Simulation summary

crystal & symmetry & system & theory & result \\
\hline
Cu2In2Sn & No. 164 & in the Rh2In2Sn lattice & PBEsol & ρλ along the c-axis 10.49 10⁻¹⁶ Ω m² \\
Ag2PbBr4 & C2/m & - & PBEsol & formation energy from the elements -0.64 eV atom⁻¹ \\
SrCaSn2O6 & No. 44 & - & r²SCAN & formation energy from the elements -2.47 eV atom⁻¹ \\
CdZn3TeSSe2 & No. 38 & - & Stillinger-Weber (force field) & bulk modulus K 73 GPa \\